Computed values

formula  case  method  remark  shortest nitrogen-ruthenium distance [Å]  average Bader partial charge on solute nitrogen atoms [e]  mean atomic volume of the N solutes from Voronoi tessellation [Å³]
N at the 70° (10 -6 -4 1)/(8 -6 -2 -9) asymmetric GB in hcp Ru  lowest-energy decoration found, 1.99 solute atoms per nm²  r²SCAN  a lower structure may exist  1.93  -0.99  10.5